Simulation summary

r²SCAN+rVV10 gives a neutral In atom on Ga's site in bare GaN(11-20) surface (A = 1.14 nm² per surface cell) a mean In–host bond length with In in the top atomic layer of 2.09 Å, a bond length averaged over all bonds from a second-atomic-layer In atom to the host lattice of 2.12 Å, a ⟨d(In–host)⟩ for In in atomic layer 3 of 2.12 Å, a mean length of the In atom's bonds to the host (in the fourth atomic layer) of 2.11 Å and a mean length of the In atom's bonds to the host (in the fifth atomic layer) of 2.11 Å.
r²SCAN+rVV10 predicts that a neutral In atom on Si's site in H-covered Si(110) (1.25 nm² cell) has a mean length of the In atom's bonds to the host (in the top atomic layer) of 2.61 Å, a mean length of the In atom's bonds to the host (in the second atomic layer) of 2.57 Å, a mean length of the In atom's bonds to the host (in the third atomic layer) of 2.54 Å, a mean length of the In atom's bonds to the host (in the fourth atomic layer) of 2.53 Å, a mean length of the In atom's bonds to the host (in the sixth atomic layer) of 2.52 Å and a mean length of the In atom's bonds to the host (in the top atomic layer, without that site's H) of 2.51 Å.